Calculated properties

Within RPBE, Au diffusion in bulk Ir (remark: the same calculation in r2SCAN missed its lab check) is found to have a migration barrier of the pair of substitutional Au and a vacancy on Ir sites of 2.47 eV.